First-principles data

r2SCAN run on orthorhombic NiAuF (Cmc21) finished: Ni 3d electron count per atom (filled states) = 8.4, occupied Ni 3d band centre relative to E_F = -2.75 eV, Au 5d electron count per atom (filled states) = 9.7, occupied Au 5d band centre relative to E_F = -4.28 eV, F 2p electron count per atom (filled states) = 5.7, occupied F 2p band centre relative to E_F = -6.34 eV
r2SCAN+rVV10 run on monoclinic Tl2Ag2ZrSe4 (C2/m) finished: Se 4p electron count per atom (filled states) = 4.6, barycentre of the filled part of the Se 4p band referenced to the valence band edge E_v = -2.81 eV
r2SCAN run on tetragonal HfSiP (P4/nmm) finished: Hf 5d electron count per atom (filled states) = 3.2, Si 3p electron count per atom (filled states) = 2.8, P 3p electron count per atom (filled states) = 3.6, occupied P 3p band centre relative to E_F = -2.79 eV
r2SCAN+rVV10 run on orthorhombic Ag3TcCl8 (C222) finished: Ag 4d electron count per atom (filled states) = 9.8, occupied Ag 4d band centre relative to E_F = -2.56 eV, Tc 4d electron count per atom (filled states) = 5.1, occupied Tc 4d band centre relative to E_F = -3.67 eV, Cl 3p electron count per atom (filled states) = 5.4, occupied Cl 3p band centre relative to E_F = -3.10 eV
r2SCAN run on monoclinic Zr6C5 (C2/c) finished: Zr 4d electron count per atom (filled states) = 2.8, C 2p electron count per atom (filled states) = 3.3, occupied C 2p band centre relative to E_F = -2.84 eV
r2SCAN run on monoclinic Mo2NiPt8 (C2/m) finished: Mo 4d electron count per atom (filled states) = 5.1, occupied Mo 4d band centre relative to E_F = -3.18 eV, Ni 3d electron count per atom (filled states) = 8.7, occupied Ni 3d band centre relative to E_F = -1.95 eV, Pt 5d electron count per atom (filled states) = 8.9, occupied Pt 5d band centre relative to E_F = -3.78 eV
r2SCAN run on tetragonal ScZrCu2 (P4/mmm) finished: Sc 3d electron count per atom (filled states) = 1.9, occupied Sc 3d band centre relative to E_F = -1.95 eV, Zr 4d electron count per atom (filled states) = 3.3, occupied Zr 4d band centre relative to E_F = -1.98 eV, Cu 3d electron count per atom (filled states) = 9.7, occupied Cu 3d band centre relative to E_F = -3.39 eV
r2SCAN run on BaBiGaO4 (P21/m) finished: Ga 4s electron count per atom (filled states) = 0.5, barycentre of the filled part of the Ga 4s band referenced to the valence band edge E_v = -5.04 eV, Ga 4p electron count per atom (filled states) = 0.8, barycentre of the filled part of the Ga 4p band referenced to the valence band edge E_v = -3.01 eV, O 2p electron count per atom (filled states) = 5.1, barycentre of the filled part of the O 2p band referenced to the valence band edge E_v = -1.82 eV
r2SCAN+rVV10 run on triclinic C13H9N2O3ReS (P-1) finished: N 2p electron count per atom (filled states) = 3.4, barycentre of the filled part of the N 2p band referenced to the valence band edge E_v = -5.65 eV, H 1s electron count per atom (filled states) = 0.6, barycentre of the filled part of the H 1s band referenced to the valence band edge E_v = -6.47 eV, Re 5d electron count per atom (filled states) = 5.7, barycentre of the filled part of the Re 5d band referenced to the valence band edge E_v = -2.74 eV
r2SCAN+rVV10 run on C8H16CuIN2 (C2221) finished: C 2p electron count per atom (filled states) = 2.8, barycentre of the filled part of the C 2p band referenced to the valence band edge E_v = -6.35 eV, I 5p electron count per atom (filled states) = 5.5, barycentre of the filled part of the I 5p band referenced to the valence band edge E_v = -2.71 eV
r2SCAN+rVV10 run on monoclinic C29H20CoN2O3P (C2) finished: C 2p electron count per atom (filled states) = 2.8, barycentre of the filled part of the C 2p band referenced to the valence band edge E_v = -4.40 eV, P 3p electron count per atom (filled states) = 2.2, barycentre of the filled part of the P 3p band referenced to the valence band edge E_v = -5.45 eV, O 2p electron count per atom (filled states) = 4.4, barycentre of the filled part of the O 2p band referenced to the valence band edge E_v = -6.10 eV
r2SCAN run on triclinic La2Mo2O9 (P1) finished: La 5d electron count per atom (filled states) = 1.0, barycentre of the filled part of the La 5d band referenced to the valence band edge E_v = -2.75 eV, La 4f electron count per atom (filled states) = 0.2, barycentre of the filled part of the La 4f band referenced to the valence band edge E_v = -1.67 eV, Mo 4d electron count per atom (filled states) = 3.4, barycentre of the filled part of the Mo 4d band referenced to the valence band edge E_v = -4.06 eV